compound; space group; system; functional; remark; result
CoNi4; I4/m; (001) surface, 5.2 Å film; LDA; -; E_vac − EF 4.96 eV
Rb2NaZrOF5; I4mm; (100) surface, 6.1 Å film; HSE06; -; calculated min. direct gap 5.725 eV
trigonal In6P2As3Sb; P3m1; neutral In vacancy (site 2 of 6), 36-atom cell; PBEsol; -; N(E) within ~0.4 eV of EF 0.525 states/eV per atom
monoclinic Ba2SiO2S2(010) surface; P21/m; 9.1 Å film; r2SCAN; -; electron affinity (EA) 2.07 eV
trigonal Al5InP4Sb2; P3m1; substitutional Ge impurity at the Sb site (next to 1 Al and 3 In), 1 in 6; PBEsol; -; energy of substitution -0.27 eV
triclinic HgCs; P-1; substitutional Au impurity at the Hg site (7-fold site), 1 in 16; optPBE-vdW; doubtful: it includes the strain energy of another functional's geometry; energy of substitution -0.31 eV
hexagonal MoWGe2(11-20) surface; P-6m2; 9.5 Å film; r2SCAN+SOC; doubtful: it includes the strain energy of another functional's geometry; γ_surf 2.14 J/m^2
tetragonal Rb4CsBr5(110) surface; I4/mmm; 13.9 Å film; HSE06; -; γ_surf 0.09 J/m^2
monoclinic Ti4N4SO; Cm; -; r2SCAN; -; V/N 16.7 Å³ per atom
monoclinic Al5AgCoRu3; Cm; -; HSE06; -; "N(E) within ~0.4 eV of EF 0.221 states/eV per atom; spin polarization near EF -1.63 %; max. atomic spin moment ms 2.472 μB"
TiPdNi4; F-43m; Au substituting for Pd, 1 in 4; AM05; doubtful: it includes the strain energy of another functional's geometry; energy of substitution -0.06 eV
SrZrPd2; P4/mmm; neutral Pd vacancy, 32-atom cell; OFR2; -; N(E) within ~0.4 eV of EF 0.642 states/eV per atom